* HF2⁻-induced cleavage in water of the Si–Ge bond in a Si(OSiH3)3-GeH3 cluster representing SiGe below its native oxide layer, 3 further explicit waters, etchant at 1 mol/L, associative path: ωB97M-V/SMD//B3LYP-D4 (remark: this method missed its lab check) E_elec(PC) rel. to isolated reactants -170.8 kJ mol⁻¹